{"compound": "shorted capacitor of tetragonal (P42/nmc) Hf0.5Zr0.5O2 (100) between O-ended IrO2(100) electrodes", "system": "8 cation planes thick, ordered alloy, clamped to the polar phase's lattice, pseudocubic indices, fourfold axis in the plane along the polar phase's long axis, rutile IrO2 strained to fit the film, abrupt single-domain model, at the wider of its two interfaces", "method": "r²SCAN+rVV10", "remark": "not checked against measurements; an electrode reconstructed; the film reconstructed here", "areal density of contacts from the film's Zr to the electrode's Ir [per nm²]": 7.6, "shortest length of contacts from the film's Zr to the electrode's Ir [Å]": 2.90, "mean length of contacts from the film's Zr to the electrode's Ir [Å]": 3.43}